Calculated properties

Q: What does DFT-r2SCAN give for rock-salt InN?
A: The energy relative to wurtzite is 168.9 meV/atom.

Q: What does DFT-r2SCAN give for orthorhombic strontium chromium aluminum oxide (Sr₂CrAlO₅) [Ima2]?
A: The net magnetic moment μ is 0.00 μ_B/atom.

Q: What does DFT (LDA) give for wurtzite AlN (-0.8% (101̄0) biaxial strain)?
A: The lattice parameter c is 4.894 Å, the mass density is 3.392 g/cc, the average nearest-neighbor distance ⟨dNN⟩ is 1.865 Å, the distance from aluminum to the closest atom in its first coordination shell is 1.865 Å, the distance from aluminum to the furthest atom in its first coordination sphere is 1.876 Å and the εzz (z normal to the (101̄0) plane) is 0.517 %.
In experiments on unstrained AlN (P63mc), the density is 3.3 g/cm³ (ceramic, 99% purity). In experiments on unstrained AlN (hcp, P63mc), a = 3.11, c = 4.975 Å.

Q: What does DFT-r2SCAN give for trigonal Nb₅SiC₆ [P31m]?
A: The ΔHf is -0.35 eV/atom.

Q: What does DFT-PBEsol give for orthorhombic barium calcium gold silicide (BaCaAu₂Si₂) [Pmm2]?
A: The electronic density of states near the Fermi level (within about 0.2 eV) is 0.565 states/eV per atom.

Q: What does r2SCAN+rVV10 give for trigonal hafnium titanium telluride (HfTiTe₄) [P3̄m1]?
A: The electronic density of states near the Fermi level (within about 0.2 eV) is 0.331 states/eV per atom.

Q: What does DFT-PBEsol give for Sn3Si5 [P-43m] (remark: without LO-TO splitting)?
A: The maximum zone-center phonon frequency (no LO-TO splitting) is 424 cm⁻¹.

Q: What does DFT-r2SCAN give for Nb3W3Al2 [R32] (remark: doubtful: it includes the strain energy of another functional's geometry)?
A: The ΔHf is -0.14 eV/atom.

Task: estimate the HSE06@PBE result for a sheet of MoSSe (+1.6% uniaxial strain in its plane, at right angles to a shortest lattice vector) (remark: doubtful).
Answer: ionization potential 6.13 eV

Q: What does PET-OMat-S (machine-learned potential) give for tetragonal gadolinium manganese indium oxide (GdMnInO₄) [I4mm]?
A: The frequency of the lowest Γ-point optical mode (negative values denote imaginary frequencies) is 45.15 cm⁻¹.

Task: estimate the DFT-PBEsol result for monoclinic Sn₅Ge₄Si [Cm] (uniaxially strained by +3% along [010]).
Answer: V/N 28.4 A^3/atom

Q: What does MACE-MPA-0 (machine-learned potential) give for anti-Ruddlesden–Popper Ca₄As₂O [I4/mmm]?
A: The ΔHf is -1.76 eV/atom.